DFT results

Crystal & Method & Remark & Result \\
\hline
β-(InₓGa₁₋ₓ)₂O₃ (x = 0.125)/β-Al₀.₂₅In₀.₅Ga₁.₂₅O₃ heterojunction on a (2̄01) β-Al₀.₂₅In₀.₅Ga₁.₂₅O₃ substrate & a dielectric-dependent hybrid with spin–orbit coupling & this method failed a lab check: barrier for holes & hole barrier from the first layer into the second -0.188 eV \\
Zr₂Ag on an AlN(101̄0) substrate & r2SCAN & - & interface energy 1.43 J/m² \\
Pm-3m BaSnO3(100) on P63mc CdS(10-10) & r2SCAN+rVV10 & - & work of separation 0.87 J/m²; shortest distance across 2.25 Å; interface dipole -1.35 eV \\
rhombohedral PdCoO₂(0001)/orthorhombic GdGaO₃(001) & r2SCAN+rVV10 & this method failed a lab check: work of separation & work of separation 2.66 J/m² \\
GaSb/InₓAl₁₋ₓSb (x = 0.0625) heterojunction on a (110) GaSb substrate & HSE06 with spin–orbit coupling & - & electron barrier from the first layer into the second 0.387 eV; hole barrier from the first layer into the second 0.359 eV; theoretical first layer's gap 0.593 eV; theoretical second layer's gap 1.340 eV \\
tetragonal CuAlSe₂(101)/cubic Y₃Al₅O₁₂(110) & r2SCAN+rVV10 & - & shortest distance across 1.74 Å \\
Rh2Ge on N-terminated diamond(001) & r2SCAN & - & interface energy 4.23 J/m² \\
orthorhombic WTe₂(001)/trigonal Nd₂O₂S(011̄1) contact & r2SCAN+rVV10 with HSE06 band edges & this method failed a lab check: a barrier's change between two metals on one substrate; 4f levels left out & electron barrier 2.70 eV; hole barrier 1.19 eV \\
WSi₂ on a Si(110) substrate, with segregated In & r2SCAN with HSE06 band edges & this method failed its lab check & electron barrier 0.57 eV; hole barrier 0.55 eV \\
Ba on a CdSe(0001̄) substrate & r2SCAN with HSE06 band edges & this method failed a lab check: a barrier's change between two contacts on one III–V crystal; this method failed a lab check: a barrier's change between two nitrides or other such compounds on Si or Ge & electron barrier -0.78 eV; hole barrier 2.19 eV \\
Pb on a N-terminated diamond(110) substrate & r2SCAN & - & interface energy 6.02 J/m² \\
In0.6875Al0.3125As0.375P0.625/In0.125Al0.1875Ga0.6875As on InP(001) & HSE06 with spin–orbit coupling & - & electron barrier from the first layer into the second -0.238 eV; hole barrier from the first layer into the second -0.411 eV; theoretical first layer's gap 1.554 eV; theoretical second layer's gap 0.905 eV \\
β-Ga2O3/β-In0.25Ga1.75O3 on β-In0.25Ga1.75O3(001) & a dielectric-dependent hybrid with spin–orbit coupling & - & electron barrier from the first layer into the second -0.106 eV; theoretical first layer's gap 4.800 eV; theoretical second layer's gap 4.739 eV \\
tetragonal CuAl₂(211)/tetragonal La₂Pd₂O₅(110) & r2SCAN+rVV10 & this method failed a lab check: work of separation & work of separation 2.42 J/m² \\
rhombohedral Al₂O₃(011̄2)/orthorhombic Ca₂Si(001) heterointerface & r2SCAN+rVV10 with HSE06 band edges & - & valence offset (film less substrate) -5.11 eV; conduction offset (film less substrate) 2.41 eV \\
PtTe on a ZnO(0001) substrate & r2SCAN with HSE06 band edges & this method failed its lab check & electron barrier -0.77 eV; hole barrier 3.27 eV \\